r2SCAN with HSE06 band edges gives a substitutional W impurity at the Hf site (WHf) in hafnium oxide (Pca2_1) (dopant-favourable growth limit, (Δμ_W, Δμ_Hf) = (0, -5.04) eV with respect to the elements) (remark: not checked against measurements) a defect formation energy of the +2 charge state for EF at the valence band edge of -5.20 eV, a defect formation energy of the +1 charge state for EF at the valence band edge of -2.24 eV, a defect formation energy of the 0 charge state for EF at the valence band edge of 1.07 eV, a defect formation energy of the -1 charge state for EF at the valence band edge of 5.73 eV, a defect formation energy of the -2 charge state for EF at the valence band edge of 10.73 eV and a defect formation energy of the -3 charge state for EF at the valence band edge of 15.76 eV.